[rev-vdW-DF2//r2SCAN+rVV10] Si0.5Ge0.5(100) with the buckled-dimer p(2×2) reconstruction, originally bare, with an adsorbed F density of 6.5 atoms nm⁻², removal of one surface atom as SiF4(g), surface unit cell of 1.23 nm² (remark: not checked against measurements; a rebuilt layer, which a real surface needn't reach; an upper bound; one random arrangement of the alloy): energy required for removal at the least strongly held site found, any ligands being taken from the surface = 1.69 eV
[rev-vdW-DF2//r2SCAN+rVV10] initially bare Nb(110), after adsorbing 6.5 N per nm², removal of one surface atom as Nb(g), 0.92 nm² cell (remark: not checked against measurements; a rebuilt layer, which a real surface needn't reach; an upper bound): energy required for removal at the least strongly held site found, any ligands being taken from the surface = 8.92 eV
[rev-vdW-DF2//r2SCAN+rVV10] initially bare Si(111), with adatoms and rest atoms (2×2), after adsorbing 10.4 I per nm², removal of one surface atom as SiI3(g), 1.53 nm² cell (remark: not checked against measurements; a rebuilt layer, which a real surface needn't reach; an upper bound): energy required for removal at the least strongly held site found, any ligands being taken from the surface = 0.86 eV
[r2SCAN+rVV10] restructured C54 TiSi2(001) with 7.7 F nm⁻² adsorbed on the initially bare surface, removal of one surface atom as Ti(g), surface unit cell of 1.57 nm² (remark: not checked against measurements; a rebuilt layer, which a real surface needn't reach; an upper bound): energy required for removal at the least strongly held site found, any ligands being taken from the surface = 6.99 eV
[RPBE//r2SCAN+rVV10] initially bare Ir(100), after adsorbing 10.2 Cl per nm², removal of one surface atom as IrCl3(g), 1.18 nm² cell (remark: not checked against measurements; an upper bound): energy required for removal at the least strongly held site found, any ligands being taken from the surface = 1.67 eV
[RPBE//r2SCAN+rVV10] hexagonal La2O3(0001) with 5.8 HBr nm⁻² adsorbed on the initially clean surface, removal of one surface atom as H2O(g), surface unit cell of 1.20 nm² (remark: not checked against measurements; a rebuilt layer, which a real surface needn't reach; an upper bound): energy required for removal at the least strongly held site found, any ligands being taken from the surface = 0.12 eV
[r2SCAN+rVV10] rearranged form of fluorinated α-Al2O3(1-102), with terminal F and bridging F, after replacing 4.9 O per nm² by 2 F each, removal of one surface atom as AlF3(g), 1.22 nm² cell (remark: not checked against measurements; a rebuilt layer, which a real surface needn't reach; an upper bound): energy required for removal at the least strongly held site found, any ligands being taken from the surface = 3.74 eV
[HSE06//r2SCAN+rVV10] H/4H-SiC(11-20) at 22.4 H per nm², starting from the bare surface, removal of one surface atom as SiH3(g), surface unit cell of 1.07 nm² (remark: not checked against measurements; a rebuilt layer, which a real surface needn't reach; an upper bound): energy required for removal at the least strongly held site found, any ligands being taken from the surface = 3.26 eV
[RPBE//r2SCAN+rVV10] Ru(10-10) slab, initially bare, with N surface coverage of 4.4 atoms per square nanometre, removal of one surface atom as Ru(g), surface unit cell of 0.92 nm² (remark: not checked against measurements; an upper bound; r2SCAN+rVV10's magnetism here may be an artefact): energy required for removal at the least strongly held site found, any ligands being taken from the surface = 6.84 eV
[RPBE//r2SCAN+rVV10] slab of W(110) with preadsorbed O (0.50 ML, 2×1 pattern, threefold hollow positions) and 14.2 Cl atoms subsequently adsorbed per nm², removal of one surface atom as WOCl4(g), surface unit cell of 1.13 nm² (remark: not checked against measurements; a rebuilt layer, which a real surface needn't reach; an upper bound): energy required for removal at the least strongly held site found, any ligands being taken from the surface = -0.11 eV
[rev-vdW-DF2//r2SCAN+rVV10] rearranged form of hydroxylated tetragonal SrTiO3(001), SrO-ended, with OH that bridge two Sr and lattice OH, after replacing 6.6 OH per nm² by F, removal of one surface atom as TiF4(g), 1.21 nm² cell (remark: not checked against measurements; an upper bound): energy required for removal at the least strongly held site found, any ligands being taken from the surface = 7.95 eV
[rev-vdW-DF2//r2SCAN+rVV10] F-adsorbed cubic TaN(100) (θ = 10.4 F/nm², initially adsorbate-free surface), removal of one surface atom as TaF5(g), surface unit cell of 0.77 nm² (remark: not checked against measurements; an upper bound; r2SCAN+rVV10's magnetism here may be an artefact; the starting surface has a lower form): energy required for removal at the least strongly held site found, any ligands being taken from the surface = 3.39 eV
[RPBE//r2SCAN+rVV10] initially bare Ag(111), after adsorbing 4.6 F per nm², removal of one surface atom as Ag(g), 0.86 nm² cell (remark: not checked against measurements; an upper bound): energy required for removal at the least strongly held site found, any ligands being taken from the surface = 2.06 eV
[HSE06//r2SCAN+rVV10] F-modified m-HfO2(001) with 7.6 nm⁻² bridge-bonded F, after 2:1 F-for-O substitution of 2.8 O nm⁻², removal of one surface atom as HfF4(g), surface unit cell of 1.05 nm² (remark: not checked against measurements; a rebuilt layer, which a real surface needn't reach; an upper bound; the starting surface has a lower form): energy required for removal at the least strongly held site found, any ligands being taken from the surface = 3.68 eV
[RPBE//r2SCAN+rVV10] restructured low-cristobalite SiO2(101) carrying NH2, after uptake of 0.6 HCl nm⁻², removal of one surface atom as H2O(g), surface unit cell of 1.63 nm² (remark: not checked against measurements; an upper bound; the surface is metastable, as it has a lower form): energy required for removal at the least strongly held site found, any ligands being taken from the surface = 3.88 eV
[HSE06//r2SCAN+rVV10] initially bare diamond(100), with symmetric dimers (2×1), after adsorbing 15.8 HF per nm², removal of one surface atom as CF2(g), 1.01 nm² cell (remark: not checked against measurements; an upper bound; r2SCAN+rVV10's magnetism here may be an artefact): energy required for removal at the least strongly held site found, any ligands being taken from the surface = 6.04 eV
[rev-vdW-DF2//r2SCAN+rVV10] β-Si3N4(10-10) with 4.5 NH2 and 4.5 NH per nm², after adsorbing 3.0 HCl per nm², removal of one surface atom as NH3(g), surface unit cell of 1.32 nm² (remark: not checked against measurements; an upper bound): energy required for removal at the least strongly held site found, any ligands being taken from the surface = 1.29 eV
[HSE06//r2SCAN+rVV10] clean GaAs(110) surface after uptake of 1.5 F atoms/nm², removal of one surface atom as GaF(g), surface unit cell of 1.35 nm² (remark: not checked against measurements; a rebuilt layer, which a real surface needn't reach; an upper bound): energy required for removal at the least strongly held site found, any ligands being taken from the surface = 2.24 eV
[r2SCAN+rVV10] Rh(100) slab, initially bare, with H surface coverage of 0.9 atoms per square nanometre, removal of one surface atom as Rh(g), surface unit cell of 1.15 nm² (remark: not checked against measurements; an upper bound; its electronic state is in doubt): energy required for removal at the least strongly held site found, any ligands being taken from the surface = 6.45 eV
[RPBE//r2SCAN+rVV10] Pd(100) slab, initially bare, with Cl surface coverage of 19.8 atoms per square nanometre, removal of one surface atom as Pd(g), surface unit cell of 1.21 nm² (remark: not checked against measurements; a rebuilt layer, which a real surface needn't reach; an upper bound; its electronic state is in doubt; r2SCAN+rVV10's magnetism here may be an artefact): energy required for removal at the least strongly held site found, any ligands being taken from the surface = 3.11 eV
[HSE06//r2SCAN+rVV10] amorphous Si2N2O with 1.7 NH2, 3.4 OH and 3.4 NH per nm², after adsorbing 5.1 HCl per nm², removal of one surface atom as H2O(g), 1.18 nm² cell (remark: not checked against measurements; a rebuilt layer, which a real surface needn't reach; an upper bound; one patch of a glass that a learned potential made; the starting surface has a lower form): energy required for removal at the least strongly held site found, any ligands being taken from the surface = 2.04 eV
[rev-vdW-DF2//r2SCAN+rVV10] (2×1) Ge(100) with Cl on every dimer atom, one each, after 1.6 nm⁻² of the Cl is displaced by F, removal of one surface atom as GeF2(g), surface unit cell of 1.28 nm² (remark: not checked against measurements; an upper bound): energy required for removal at the least strongly held site found, any ligands being taken from the surface = 1.62 eV
[HSE06//r2SCAN+rVV10] clean AlN(10-10) surface after uptake of 6.5 Cl atoms/nm², removal of one surface atom as AlCl3(g), surface unit cell of 0.93 nm² (remark: not checked against measurements; a rebuilt layer, which a real surface needn't reach; an upper bound): energy required for removal at the least strongly held site found, any ligands being taken from the surface = 5.58 eV
[rev-vdW-DF2//r2SCAN+rVV10] Ta(110) slab, initially bare, with O surface coverage of 9.8 atoms per square nanometre, removal of one surface atom as Ta(g), surface unit cell of 0.92 nm² (remark: not checked against measurements; an upper bound): energy required for removal at the least strongly held site found, any ligands being taken from the surface = 8.10 eV